First-principles data

With r²SCAN+rVV10, we obtain for GeMoO5 (P-1) a computed E_g^dir of 0.76 eV.

Calculations on Co5SiB2 (I4/mcm) with r2SCAN yield an E_f of -0.25 eV per atom.